Computed values

Mo$_{3}$Co (Immm) by GGA-PBEsol => density of states within about 0.2 eV of the Fermi energy 1.075 states/eV per atom, average band velocity magnitude at E$_{F}$ 3.429 10⁵ m/s, spin polarization P close to the Fermi level -24.12 %, polycrystalline shear modulus in the Voigt-Reuss-Hill approximation 89.96 GPa, E$_{VRH}$ 241.5 GPa, maximum spin magnetic moment on a single atom 1.078 μ_B